4H-SiC, aluminum–hydrogen defect pair (Al_Si–H_i), on the quasi-cubic site of Si, net spin 1 μB at charge -1 and 0 μB at charge -2 | HSE06 (remark: one charge is never the lowest (negative U); the pair isn't bound at some charges; such barriers missed their lab check, and real ones can be far lower) | height of the crossing point above the initial-state minimum in the configuration coordinate diagram, electron capture at q = -1: 0.15 eV | Marcus activation energy for electron capture by the defect in charge state -1: 0.19 eV | nonradiative hole capture barrier in the Marcus approximation, charge state -2 before capture: 0.27 eV
beta-Ga2O3 [C2/m], Ca on Ga's site, on the Ga site with 6 O neighbours at a mean 2.00 Å, net spin 2 μB at charge +1 and 1 μB at charge 0, in a metastable form at charge 0 | DD-r2SCAN (remark: the carrier changes its orbital on the way; from an extrapolated curve; such barriers missed their lab check, and real ones can be far lower) | height of the crossing point above the initial-state minimum in the configuration coordinate diagram, electron capture at q = +1: 1.41 eV
wurtzite GaN, arsenic–vacancy defect pair (As_N–V_N), net spin 1 μB at charge 0 and 0 μB at charge -1 | DD-r2SCAN (remark: such barriers missed their lab check, and real ones can be far lower) | height of the crossing point above the initial-state minimum in the configuration coordinate diagram, electron capture at q = 0: 0.00 eV | Marcus activation energy for electron capture by the defect in charge state 0: 0.00 eV | nonradiative hole capture barrier in the Marcus approximation, charge state -1 before capture: 1.90 eV
monoclinic ZrO2 [P21/c], Pd on Zr's site, net spin 1 μB at charge -3 and 0 μB at charge -4 | HSE06 (remark: it has rearranged away from the named sites; a lower electronic state was found; the carrier changes its orbital on the way; one vibration describes it poorly; such barriers missed their lab check, and real ones can be far lower) | height of the crossing point above the initial-state minimum in the configuration coordinate diagram, electron capture at q = -3: 0.71 eV | Marcus activation energy for electron capture by the defect in charge state -3: 0.16 eV
theta-Al2O3, interstitial hydrogen atom (H_i), net spin 1 μB at charge 0 and 0 μB at charge -1 | HISS (remark: one charge is never the lowest (negative U); such barriers missed their lab check, and real ones can be far lower) | height of the crossing point above the initial-state minimum in the configuration coordinate diagram, electron capture at q = 0: 0.07 eV | Marcus activation energy for electron capture by the defect in charge state 0: 0.15 eV | nonradiative hole capture barrier in the Marcus approximation, charge state -1 before capture: 0.14 eV
low quartz (SiO2), vacancy–hydrogen defect pair (V_Si–H_i), net spin 1 μB at charge 0 and 0 μB at charge -1, in a metastable form at charge 0 and -1 | HSE06 (remark: such barriers missed their lab check, and real ones can be far lower) | height of the crossing point above the initial-state minimum in the configuration coordinate diagram, electron capture at q = 0: 2.18 eV | Marcus activation energy for electron capture by the defect in charge state 0: 1.84 eV | nonradiative hole capture barrier in the Marcus approximation, charge state -1 before capture: 0.30 eV
wurtzite AlN [P6_3mc], gallium–vacancy defect pair (Ga_Al–V_N), net spin 0 μB at charge -1 and 1 μB at charge -2, in a metastable form at charge -1 | r2SCAN (remark: a lower electronic state was found; such barriers missed their lab check, and real ones can be far lower) | height of the crossing point above the initial-state minimum in the configuration coordinate diagram, electron capture at q = -1: 0.06 eV | Marcus activation energy for electron capture by the defect in charge state -1: 0.06 eV
ordered Hf0.5Zr0.5O2 [Pc], vacancy–hydrogen defect pair (V_O–H_i), on the O site with 1 Hf + 2 Zr neighbours at a mean 2.11 Å, net spin 1 μB at charge -2 and 0 μB at charge -3 | DD-r2SCAN (remark: such barriers missed their lab check, and real ones can be far lower) | height of the crossing point above the initial-state minimum in the configuration coordinate diagram, electron capture at q = -2: 0.06 eV | Marcus activation energy for electron capture by the defect in charge state -2: 0.06 eV
diamond cubic Si [Fd-3m], C on Si's site next to interstitial Cl, net spin 1 μB at charge 0 and 0 μB at charge -1, in a metastable form at charge 0 | DD-r2SCAN (remark: it has rearranged away from the named sites; such barriers missed their lab check, and real ones can be far lower) | height of the crossing point above the initial-state minimum in the configuration coordinate diagram, electron capture at q = 0: 0.01 eV | Marcus activation energy for electron capture by the defect in charge state 0: 0.01 eV | nonradiative hole capture barrier in the Marcus approximation, charge state -1 before capture: 0.71 eV
bixbyite In2O3 [Ia-3], osmium incorporated on the indium sublattice (Os_In), on the In site with 6 O neighbours at a mean 2.19 Å, net spin 2 μB at charge +3 and 3 μB at charge +2, in a metastable form at charge +2 | r2SCAN (remark: from an extrapolated curve; such barriers missed their lab check, and real ones can be far lower) | height of the crossing point above the initial-state minimum in the configuration coordinate diagram, electron capture at q = +3: 0.02 eV
rutile TiO2 [P42/mnm], vacancy of Ti, net spin 1 μB at charge -1 and 0 μB at charge -2, in a metastable form at charge -2 | HISS (remark: one charge is never the lowest (negative U); depends on the cell's size; such barriers missed their lab check, and real ones can be far lower) | height of the crossing point above the initial-state minimum in the configuration coordinate diagram, electron capture at q = -1: 0.01 eV | Marcus activation energy for electron capture by the defect in charge state -1: 0.00 eV
monoclinic HfO2 [P2_1/c], interstitial nickel atom (Ni_i), net spin 1 μB at charge +3 and 0 μB at charge +2 | HISS (remark: the host also self-traps holes; such barriers missed their lab check, and real ones can be far lower) | classical barrier for hole capture at charge state +2 (configuration-coordinate diagram): 0.00 eV | nonradiative hole capture barrier in the Marcus approximation, charge state +2 before capture: 0.00 eV